{"formula": "Sr2AlSi2", "sg": "C2/m", "xc": "r2SCAN", "average interband contribution to Im(ε) in the 800–2500 nm range": 16}
{"formula": "Ni7Si3", "sg": "C2/m", "xc": "r2SCAN", "Ni 3d orbital occupancy per atom": 8.9, "occupied Ni 3d band center relative to the Fermi level [eV]": -2.41, "Si 3p orbital occupancy per atom": 3.1, "occupied Si 3p band center relative to the Fermi level [eV]": -5.20}